DFT results

clean GaN(101̄0) surface, Cl atom (bonded to Al, and to Ga of the surface) of intact adsorbed AlMe2Cl, coverage 1.01 per nm²; r2SCAN+rVV10 (remark: at best metastable, as a reacted form is lower); r(Cl-Al) 2.40 angstrom; Cl(adsorbate)-Ga(surface) bond distance 2.31 angstrom; height above the topmost non-hydrogen atom of the adsorbate-free surface 2.3 angstrom